Calculated properties

Within PBEsol on r²SCAN+rVV10 geometries, a free-standing (001) film of 8 cation layers cut from polar orthorhombic (Pca21) HfO2 (polar axis c, bare, faces named by its polarization as cut) (remark: not checked against measurements) is found to have an energy of the crystal that it was cut from relative to the bulk monoclinic (P21/c) phase of 60.0 meV per cation.
a free-standing (111) slab of polar orthorhombic (Pca21) ZrO2 with 5 cation layers (polar axis c, with 3 NH3 taken up on each face per 46 Å² cell) was studied in LDA on r²SCAN+rVV10 geometries (remark: not checked against measurements), where its energy of the crystal that it was cut from relative to the bulk monoclinic (P21/c) phase equals 40.1 meV per cation.